Formula, Space group, System, Method, Remark, ¹⁷⁷Hf isotropic hyperfine parameter a_iso [MHz], ¹⁷⁷Hf anisotropic hyperfine parameter b (A∥ = a + 2b) [MHz]
monoclinic HfO2, "P21/c, #14", "nearest-neighbor La_Hf–Zr_Hf pair, charge 0, spin 1/2, about C1 symmetry, nucleus: Hf with 7 O at 2.02 to 2.29 Å, 3.89 Å from the atom with the most spin", DD-PBE0 on HSE06 geometries, the isotropic part lacks core polarization, 3.85, 3.25